Simulation summary

* radium lead oxide Ra2PbO4 [I4/mmm]: r2SCAN electron mass m* in the basal (ab) plane 0.45 m_0, electron mass parallel to the c-axis 0.34 m_0
* TaFe5 [F-43m]: r2SCAN mean atomic volume 12.8 Å³/atom
* gallium chromium vanadium selenide GaCrV3Se8 [R3m]: r²SCAN shifted to the HSE06 gap long-wavelength index of refraction 3.67, clamped-ion dielectric permittivity ε(∞) 13.4, real refractive index (589 nm) 3.79, birefringence in the long-wavelength limit 0.155, birefringence at a wavelength of 589 nm 1.052, direct absorption onset at α = 1 μm⁻¹ 0.61 eV
* intermetallic NbW3Mo2 [Imma]: r2SCAN free-carrier plasma frequency 6.81 eV, rms electron group velocity at E_F 8.26 ×10⁵ m/s, ρ_0λ product 9.23 ×10⁻¹⁶ Ω m², minimum plasma frequency 6.67 eV, ħω_p (max) 7.03 eV, electrical resistivity times electron mean free path (ρ·λ) for transport along the best axis 9.07 ×10⁻¹⁶ Ω m²